{"formula": "Ca₂RhNi₂", "sg": "Immm", "xc": "GGA-PBEsol", "mean atomic volume [Å^3/atom]": 18}
{"formula": "ScAgIn2", "sg": "Fm-3m", "xc": "GGA-PBEsol", "remark": "without LO-TO splitting", "highest Γ-point phonon frequency [cm^-1]": 193}